[DFT-HSE06] Rh-Sn compound Rh₈Sn (I4/mmm), (001) slab, slab thickness = 7.7 Å (remark: doubtful: it includes the strain energy of another functional's geometry): surface energy = 2.27 J/m2
[GW (G0W0@PBEsol)] calcium tin sulfide (CaSn₂S₅) (Pmmn), 2D form, 2-layer slab: theoretical band gap = 2.84 eV
[DFT-PBEsol] Mn-Au-Cu compound MnAu₈Cu₂ (C2/m): lattice constant a = 14.17 Å, lattice constant b = 4.037 Å, lattice constant c = 6.383 Å, density = 16.80 g/cm³, mean distance to the nearest neighbour = 2.713 Å, β of the conventional cell = 107.8 °
[PET-OMAD-S (machine-learned potential)] Sr₂Ca₂SnPb₃Te₈ (C2/m): transverse speed of sound in a polycrystal = 1.869 km/s, elastic Debye temperature = 191.7 K
[r²SCAN+D3(BJ)] La-Pt-In-Ga compound LaPtInGa₂ (P4/nmm), (100) slab, slab thickness = 6.6 Å: work function = 4.03 eV
[DFT-PBEsol] Ti-Mn-Fe compound TiMnFe₄ (F4̄3m), neutral manganese vacancy, 24 atoms/cell (remark: doubtful): density of states within about 0.4 eV of the Fermi level = 1.021 states/eV per atom, spin polarisation near the Fermi level = 14.63 %, net spin moment of the cell = 33.4 μB, largest spin moment on one atom = 3.256 μB
[DFT-PBEsol] Cr23C6 (Fm-3m), V substituting for Cr (12-fold site), 1 in 23: density of states within about 0.4 eV of the Fermi level = 0.841 states/eV per atom
[r²SCAN+SOC] Pt2Pd4B (Fddd): density of states within about 0.4 eV of the Fermi level = 0.873 states/eV per atom
[BEEF-vdW] Fe-Co compound Fe₇Co (I4/mmm): density of states within about 0.4 eV of the Fermi level = 0.809 states/eV per atom, spin polarisation near the Fermi level = 17.95 %, largest spin moment on one atom = 2.421 μB
[DD-RSH-CAM] W4Se3Te5 (P3m1): theoretical widest gap near the Fermi level = 1.091 eV, theoretical gap between filled and empty levels = 1.091 eV
[DFT-PBEsol] Hf-Ti-Mo-Co compound HfTiMoCo (F4̄3m), (110) slab, slab thickness = 8.8 Å: surface energy = 2.44 J/m2
[r²SCAN+D3(BJ)] Bi₃SbS₂Te₄ (P1), neutral bismuth vacancy (next to 4 S and 2 Te), 30 atoms/cell: mean outward shift of the defect site's first shell of neighbours = 0.173 Å, largest shift of a host atom = 0.638 Å
[DFT-r2SCAN] Au-Ag compound AuAg₃ (I4/mmm), substitutional mercury on the gold site, 1/8 substitution: density of states within about 0.4 eV of the Fermi level = 0.256 states/eV per atom
[r²SCAN+rVV10] Mn-Ir-Ni compound MnIr₂Ni₆ (P1̄), (001) slab, slab thickness = 21.6 Å (remark: not the ground state): density of states within about 0.2 eV of the Fermi level = 0.924 states/eV per atom, spin polarisation near the Fermi level = -40.98 %, largest spin moment on one atom = 3.526 μB
[HSE12s+SOC] strontium calcium copper oxide (Sr₂CaCu₃O₆) (C2/m): theoretical band gap = 0.00 eV
[DFT (LDA)] vanadium monoboride (VB) (Pnma), (001) slab, slab thickness = 8.5 Å: work function = 4.58 eV
[DFT-r2SCAN] hexagonal Laves phase Be₂W, neutral beryllium vacancy (site 2 of 2), 36-atom cell, W-rich growth conditions: formation energy = 2.52 eV
[mBEEF] L12 FePd₃: density of states within about 0.4 eV of the Fermi level = 0.735 states/eV per atom, spin polarisation near the Fermi level = -50.47 %, largest spin moment on one atom = 3.513 μB [expt.: ordered moment = 2.73 μB (AuCu3 type, for Fe, literature value, atomic order possibly incomplete)]
[DFT-r2SCAN] cobalt(II) antimonate (CoSb₂O₆) (P3̄1m), (101̄0) slab, slab thickness = 9.0 Å (remark: not the ground state): mean distance to the nearest neighbour = 1.963 Å, distance between the film's outermost nuclei = 8.221 Å, shortest distance between two atoms = 1.864 Å
[DFT-HSE06] Nb-Co-Al compound Nb₂Co₃Al (P6₃/mmc), (101̄0) slab, slab thickness = 4.2 Å: theoretical band gap = 0.00 eV
[vdW-DF-cx] lanthanum platinum arsenide (LaPtAs) (P6₃/mmc), substitutional zinc on the arsenic site, 1/12 substitution (remark: doubtful: it includes the strain energy of another functional's geometry): substitution energy = 1.61 eV
[vdW-DF] Sc2Pt2Se7 (Fd-3m) (remark: doubtful: it includes the strain energy of another functional's geometry): formation energy = -0.81 eV/atom
[HSEsol] La2AuGe, (110) film, about 10 Å thick (on the ordered crystal's own axes), with Lu for the outermost La: work function = 3.72 eV
[DFT-PBEsol] Pb3Zr2SnO9 (Cm): volume = 14.3 Å³/atom